DFT results

We ran HSE06 on r2SCAN geometries on Cd-substituted Si3Ge (P-4m2, 2.08% of Si atoms replaced, dopant density 7.5×10²⁰ cm⁻³) (ordered alloy host, neutral dopants in a periodic supercell, site with 2 Si and 2 Ge neighbors, lattice fixed at undoped r2SCAN values, C_2v site, without spin-orbit coupling) (remark: not checked against measurements; another form is close in energy, and other methods may prefer it) and found that its energy of the conduction valley at 0.33 of the way from Γ to Z relative to the band edge in the undoped host is 0.179 eV and its doping-induced change in the energy of the conduction valley at 0.33 of the way along Γ→Z relative to the CBM is 0.013 eV.